We ran r²SCAN on the (100) facet of tetragonal ZrNb2N [P4/nmm] (9.8 Å film) and found that its work function is 3.39 eV.
When a 2D sheet of HfZrSnSe6 is calculated with PBEsol, the E_vac − E_VBM is 5.73 eV.
We ran HSE06 on a Fe substitutional on Ni (FeNi) in cubic Ni2SiO4 [Fd-3m] (1 in 8) and found that its lattice parameter a is 8.070 angstrom, its avg. dopant–NN distance (6 neighbors) is 2.102 angstrom and its change in cell volume per atom is 0.872 %.
When a (010)-cut slab of ZrRuIn (about 12 Å thick ({001} on the underlying tetragonal axes), with Zn for the outermost In) is calculated with HSE06, the calculated E_g is 0.00 eV.
We ran r2SCAN+SOC on a Cu substitutional on Ag (CuAg) in tetragonal Ba4AgIn [P4/mmm] (1 in 4) and found that its N(E) within ~0.4 eV of E_F is 1.001 states/eV per atom.
We ran r²SCAN on the (001) facet of orthorhombic Sc3GeS2 [Immm] (16.7 Å film) and found that its N(E) within ~0.2 eV of E_F is 0.352 states/eV per atom.
When a (001)-cut slab of Fe2Pd6Ag (about 8 Å thick (on the ordered crystal's own axes), with Ni for the outermost Fe) is calculated with HSE06, the N(E) within ~0.2 eV of E_F is 0.312 states/eV per atom, the spin polarization ratio near the Fermi energy is -24.60 % and the largest single-site spin moment (m_max) is 1.574 μ_B.
When the (100) facet of tetragonal LaCoNiAs2 [I-4m2] (6.1 Å film) is calculated with PBEsol, the work function is 3.75 eV.
We ran HSE06 on orthorhombic Be2Cd3SSe4 [Imm2] and found that its cell volume per atom is 22.9 Å3/atom.
When monoclinic La2YLuO6 [P2_1/c] is calculated with HSE06, the calculated largest spacing between adjacent energy levels near the Fermi level is 6.385 eV and the calculated energy separation between the highest filled and lowest empty states is 6.385 eV.
When tetragonal ordered W0.625Mo0.375 [P4/mmm] is calculated with PBEsol, the cell volume per atom is 15.5 Å3/atom.
We ran SevenNet-0 (machine-learned potential) on neutral interstitial H (H_i) in orthorhombic TiIrGe [Pnma] (24-atom cell, from the pure elements) and found that its ΔE_f is -0.02 eV.
We ran r2SCAN+D3(BJ)-ATM on a Sc substitutional on Hf (ScHf) in tetragonal HfPd6Al [P4/mmm] (1 in 4) and found that its N(E) within ~0.4 eV of E_F is 0.483 states/eV per atom.
We ran HSE06 on the (100) facet of orthorhombic ZrNbSb [Pnma] (14.7 Å film) and found that its work function is 2.90 eV.
When half-Heusler VRuSb [F-43m] is calculated with MACE-MPA-0+D3(BJ) (machine-learned potential), the cell volume per atom is 17.8 Å3/atom.
When the (10-10) surface of Al5Si [P-62m] (8.4 Å film) is calculated with r2SCAN+rVV10, the work function is 4.31 eV.
When the (010) facet of monoclinic Sr2FeTaO6 [P2_1/c] (11.2 Å film) is calculated with HSE06 (remark: not the ground state), the average nearest-neighbor distance is 2.023 angstrom, the vertical distance between the film's topmost and bottommost nuclei is 10.42 angstrom and the shortest nearest-neighbor distance is 1.779 angstrom.
When a Cd substitutional on Ti (CdTi) (site 1 of 2) in monoclinic La2Ti2SiO9 [C2/m] (1 in 4) is calculated with HSE06, the calculated largest spacing between adjacent energy levels near the Fermi level is 2.338 eV, the calculated energy separation between the highest filled and lowest empty states is 0.960 eV, the net spin magnetisation per cell is 2 μ_B and the largest single-site spin moment (m_max) is 0.569 μ_B.
When monoclinic ordered Mg0.2Cd0.8Se0.4Te0.6 [Cm] is calculated with r2SCAN+rVV10 (remark: doubtful: it includes the strain energy of another functional's geometry), the heat of formation is -0.70 eV per atom.
We ran HSE06 on orthorhombic ordered GaAs0.5Sb0.5 [Pmn2_1] and found that its cell volume per atom is 25.8 Å3/atom.
We ran r²SCAN on Mo substituting for Ti (site 5 of 5) in HfTi5NbN7 [Imm2] (20% Mo) and found that its lattice parameter a is 3.037 angstrom, its b-axis length is 4.356 angstrom, its c-axis lattice parameter is 21.36 angstrom, its avg. dopant–NN distance (6 neighbors) is 2.179 angstrom and its change in cell volume per atom is 0.807 %.
We ran PBEsol on the (110) surface of ScTi2Ru3 [P4/mmm] (8.7 Å film) and found that its work function is 4.42 eV.
When a Bi substitutional on Si (BiSi) (9-fold site) in orthorhombic Ta5Si3 [Fmmm] (1 in 12) is calculated with HSE06, the substitution energy is 5.24 eV.
We ran r2SCAN-L on Cd2Sn2P3Sb [C2] and found that its heat of formation is -0.12 eV per atom.